[harmonic transition-state theory on r2SCAN+rVV10//rev-vdW-DF2] step Ir(acac)3* → Ir(CH3C(O)CC(CH3)O)(acac)2* + H* on an Ir(211) slab carrying 5.5 preadsorbed H per nm², 1.82 nm² cell, acac: acetylacetonate (remark: the same calculation in rev-vdW-DF2 missed its lab check on clean surfaces' barriers; may be too fast, as any rise to the separated fragments isn't counted): log10(kf/s⁻¹) at 200 °C = 4.5, log10(kf/s⁻¹) at 300 °C = 6.0, log10(kf/s⁻¹) at 400 °C = 7.2
[r2SCAN+rVV10 on rev-vdW-DF2 geometries] bare RuO2(110), ordered monolayer of the sulfonic acid C6H6O3S (R-SO3H → RSO3* + H*, R = phenyl, H* on a surface anion), 5.1 molecules per nm², 2 per cell (remark: not checked against measurements; r2SCAN+rVV10's magnetism here may be an artefact): Φ_bare = 5.61 eV
[r2SCAN+rVV10] O vacancy near the interface of amorphous HfO2 on monolayer WSe2, 2.5 Å from interface 1 on the amorphous HfO2 side, site bound to 3 Hf, Fermi energy at the valence band edge of the WSe2 monolayer, chemical potential from molecular O2 (remark: one site in one model; not checked against measurements): ΔEf, charge state +1 = 5.40 eV, ΔEf, charge state 0 = 6.75 eV
[optB88-vdW//rev-vdW-DF2] AlCl2* on Al/Ru-terminated RuAl(110) (remark: the same calculation in rev-vdW-DF2 missed its lab check): formation energy relative to Al(s), HCl(g) and H2(g) = -4.06 eV
[RPBE//r2SCAN+rVV10] fluorinated α-Al2O3(0001), with 15.3 F per nm², reaction Al(SCH3)2* + F* → Al vacancy + AlF(SCH3)2(g) at a top Al atom (originally bonded to 3 O and 3 F), 1.37 nm² cell (remark: not checked against measurements; a state may be metastable): etch product desorption energy = -0.47 eV
[HISS] Mo_Al near the amorphous Al2O3/MoS2 monolayer heterointerface, layer: amorphous Al2O3, distance from interface 1: 5.0 Å, bonded atoms: 4 O (remark: one site in one model; includes a wider rearrangement of the stack; not converged with the cell's size; the same calculation in HSE06 missed its lab check): +2/+1 transition energy above the valence-band top of single-layer MoS2 = 1.10 eV
[r2SCAN ΔSCF on r2SCAN+rVV10 geometries] uncovered (0001) face of titanium, C atom (in C5H7O; bonded to 2 C, and to 3 Ti of the surface) of reacted acetylacetone (enol) (split into C5H7O (on Ti), O (on Ti) and H (on Ti)), areal coverage of 0.84 per square nanometer (remark: not checked against measurements; other products may be lower): core-level C 1s binding-energy shift (relative to C bonded to O and 2 C in gaseous Hacac, 1.25, 1.43 and 1.50 Å from its heavy neighbours, after adding the adsorbate-free surface's work function) = -4.74 eV, initial-state part of the C 1s shift (relative to C bonded to O and 2 C in gaseous Hacac, 1.25, 1.43 and 1.50 Å from its heavy neighbours, after adding the adsorbate-free surface's work function) = -1.01 eV, final-state (screening) part of the C 1s shift (relative to C bonded to O and 2 C in gaseous Hacac, 1.25, 1.43 and 1.50 Å from its heavy neighbours, after adding the adsorbate-free surface's work function) = -3.73 eV
[DFT (PBEsol)] Ga segregated at the Σ7 (21-30)[0001] symmetric tilt grain boundary in hcp Ru, solute concentration at the boundary of 1 atom/0.61 nm² (remark: only its sign in r2SCAN was checked against measurements; the host has moments that may be an artifact): solute-induced change in the work of separation per solute atom in the Rice-Wang model, solute staying where cleavage leaves it (negative = embrittling) = -0.93 eV
[PBEsol ΔSCF on r2SCAN+rVV10 geometries] hydroxylated m-ZrO2(-111) at a bridging OH coverage of 4.5 nm⁻², Si atom (bonded to H and 3 C) of intact adsorbed SiHMe3, areal coverage of 0.75 per square nanometer (remark: not checked against measurements): core-level Si 2p3/2 binding-energy shift (relative to Si bonded to H and 3 C in gaseous SiHMe3) = -0.58 eV
[DFT (PBEsol)] diffusion of the pair of substitutional Al and a vacancy on Si sites along the Σ5 (310)[001] symmetric tilt grain boundary in fluorite NiSi2 (remark: not checked against measurements; a lower path may exist): migration energy along [001] = 1.32 eV, migration energy along [1-30] = 1.55 eV, migration barrier along the easiest direction, referenced to bulk = 0.01 eV, migration barrier in the easiest direction minus the bulk's, plus the segregation energy = 0.35 eV
[optB88-vdW//rev-vdW-DF2] the reaction NbCl5* → NbCl4* + Cl* on Si-terminated NbSi2(10-12) precovered with 7.8 Cl per nm², 1.53 nm² cell (remark: the same calculation in rev-vdW-DF2 missed its lab check on clean surfaces' barriers; the layer has a lower arrangement that the search missed; the saddle has no imaginary mode on a rigid slab; the surface itself rearranges; the layer rearranges into a higher form than its reference, and a lower one may exist): transition-state energy relative to the gas-phase reactant = 1.98 eV
[r2SCAN meta-GGA] monoclinic hafnia (space group P21/c), (Cu_i + Si_Hf) complex, charge 0, C1 symmetry, local vibrational mode: the 2nd highest of 2, mainly a stretch of O-Si (remark: its lab check passed, but had no case like this): ²⁸Si→³⁰Si isotope shift of the harmonic frequency for the defect's Si atom = -5.2 cm⁻¹, harmonic wavenumber shift Δν for ¹⁸O-for-¹⁶O substitution at one oxygen atom 1.64 Å from the defect's silicon = -30.6 cm⁻¹
[HSE06 on r2SCAN geometries] amorphous In-Ga-Zn oxide (In:Ga:Zn = 3:2:1), In atom (bonded to 6 O at 2.04 to 2.35 Å) (the lower in coupling of 2 such), defect-free, quenched sample 5 (remark: such values missed their lab check, which had only other elements; a learned potential made the glass; the sign means little, as η is near 1): quadrupole coupling constant C_Q of ¹¹⁵In = -220 MHz
[transition-state theory on rev-vdW-DF2 on r2SCAN+rVV10 geometries] one Br atom on free-standing graphene with a divacancy rebuilt as three pentagons and three heptagons (remark: not checked against measurements; bonds of the sheet break open; the atom probably desorbs more easily than it passes; rough, by a factor of ten or more; no tunnelling): log₁₀ of the rate in s⁻¹ of crossing the membrane's permeation barrier from the landing site (T = 25 °C) = -133.0, log₁₀ of the rate in s⁻¹ of crossing the membrane's permeation barrier from the landing site (T = 400 °C) = -52.6
[HSE06 hybrid DFT] Al7BN8 (space group Cm), Si_i, ordered phase of the alloy (remark: a lower state may be missing; the host's gap may be too narrow; not converged with the cell's size; this method missed its lab check): double donor level (2+/+) above Ev = 3.18 eV, double donor level (2+/+) below Ec = 1.86 eV, double acceptor level (-/2-) above Ev = 4.41 eV, double acceptor level (-/2-) below Ec = 0.64 eV
[ωB97X-D3(BJ)] gas-phase abstraction Rh(EtCp)(CO)2 + O → Rh(cyclo[C(CHCH3)CHCHCHCH])(CO)2 + OH: Δ‡S at 298 K and 1 bar (triplet path, vs. separated reactants) = -129.6 J/(mol K), ΔE_ZPE (triplet TS minus separated reactants) = -13.9 kJ/mol
[r2SCAN ΔSCF] 4H-SiC (space group P63mc), Si on C's site next to interstitial F, 4H polytype, charge +1, on the C site with 4 Si at 1.89 Å, atom: C with 5 Si at 1.92 to 2.38 Å, 4.0 Å from the defect (remark: such values missed their lab check): C 1s XPS chemical shift vs. the equivalent site in the defect-free crystal = 0.76 eV, C 1s binding energy minus its site-averaged value in the defect-free lattice = 0.78 eV, initial-state C 1s binding-energy shift with respect to the corresponding site in the pristine crystal = 0.88 eV, final-state contribution to the C 1s core-level shift relative to the same site in the perfect crystal = -0.12 eV
[harmonic transition-state theory on rev-vdW-DF2] the reaction RhCl3* + Si* → RhCl2* + SiCl* on Si-terminated MnP-type RhSi(011) (axes b < a < c) precovered with 12.6 Si per nm², 1.58 nm² cell (remark: this method missed its lab check on clean surfaces' barriers; the surface itself rearranges; the layer rearranges into a higher form than its reference, and a lower one may exist; it may split as it lands; the barrier may be too high, as the path starts above the reactants' lowest state; the search may have missed a lower arrangement of the layer; may be too fast, as any rise to the separated fragments isn't counted; further bonds break past the saddle): log10 of the forward rate constant in site⁻¹ s⁻¹ at 200 °C and unit coverages = -10.0, log10 of the forward rate constant in site⁻¹ s⁻¹ at 300 °C and unit coverages = -5.9, log10 of the forward rate constant in site⁻¹ s⁻¹ at 400 °C and unit coverages = -3.1
[transition-state theory on ωB97M-V//r2SCAN+rVV10] β-Si3N4(0001) with 6.0 NH2 and 6.0 NH per nm², etch step (*N)2GeF2 + HF(g) → (*N)GeF3···*NH (HF adding across the Ge-N back bond; once the site has reacted with 1 HF; Ge in place of the reacting Si atom; the site also has a dative bond to *NH2), 1.50 nm² cell (remark: r2SCAN+rVV10 missed its lab check on barriers): log10 r (r in s⁻¹ per free site) from the gas phase at 1 Torr, 250 °C = 2.2, log10 r (r in s⁻¹ per free site) from the gas phase at 1 Torr, 600 °C = 2.1, log10(k/s⁻¹) from the adsorbed state at 25 °C = 0.6, log10(k/s⁻¹) from the adsorbed state at 250 °C = 5.6, log10(k/s⁻¹) from the adsorbed state at 600 °C = 8.3
[rev-vdW-DF2] hydroxylated α-cristobalite SiO2(101) (single silanols, 4.9 OH/nm²), band of the antisymmetric Si-O stretch of O bonded to two Si (one mode per cell) at the reacting site after the step O-H* + SiMe3(OEt) → O-SiMe2(OEt)* + CH4, cell area 1.6 nm² (remark: not checked against measurements; the product may have lower forms): infrared intensity I⊥ (per cell, field perpendicular to the surface plane) = 330 km/mol
[r2SCAN on HSE06 geometries] ordered Hf0.5Zr0.5O2 (space group Pc), (Ti_Hf + F_O) complex, polar orthorhombic phase, Hf and Zr in alternate (001) planes, charge 0, spin 1/2, on the O site with 2 Hf and 1 Zr at a mean 2.11 Å, about C1 symmetry, nucleus: F with 1 Ti at 2.15 Å, 1 Hf at 2.27 Å and 1 Zr at 2.29 Å, part of the defect, 2.15 Å from the atom with the most spin (remark: in a test radical the isotropic part was over 25% off the all-electron value): Fermi contact hyperfine constant for ¹⁹F = 9.66 MHz, ¹⁹F axial hyperfine parameter (A∥ − a_iso)/2 = 10.2 MHz
[rev-vdW-DF2] Ge on one top-plane Si site of the Si-terminated C49-TiSi2(021) surface, setting with a < c < b (remark: the real surface would probably be partly covered by its own adatoms): perpendicular height of germanium measured from the outermost atoms of the clean surface = 0.12 Å, distance of Ge from the ideal lattice position = 0.12 Å, shortest Ge–Si distance = 2.43 Å, shortest Ge–Ti distance = 2.71 Å, Bader charge on Ge = -0.58 e, maximum relaxation distance of any host atom = 0.03 Å
[r2SCAN on HSE06 geometries] magnesia (MgO), Cu_Mg, charge +1, spin 1, about Oh symmetry, nucleus: Cu with 6 O at 2.03 Å, part of the defect and with the most spin (remark: transition-metal guests' couplings missed their lab check; the orbital term is left out, and may be large): ⁶³Cu anisotropic hyperfine constant b (A∥ = a + 2b) = 0.00 MHz
[optB88-vdW//rev-vdW-DF2] reaction Hf(N(CH3)2)Cp(NH)* → Hf(HN(CH3)2)CpN* on Hf/N-terminated HfN(100) (remark: this method puts whole depositions too far uphill): ΔE_rxn (species adsorbed separately) = 2.11 eV